Calculated properties

r2SCANh predicts that ZnLa2O4 [Pnma] has a net magnetic moment of 0.00 μB/atom.